compound; theory; remark; result
α-Th(111) on a 4H SiC(0001)A substrate; r²SCAN+rVV10; this method failed a lab check: work of separation; work of separation (WoS) 4.47 J/m²
P-4m2 InGaSb2(100) [zincblende (110)] on Fm-3m K2O(110); r²SCAN+rVV10; -; "work of separation (WoS) 1.15 J/m²; minimum interfacial distance 1.87 Å; interface dipole (ID) 3.76 eV"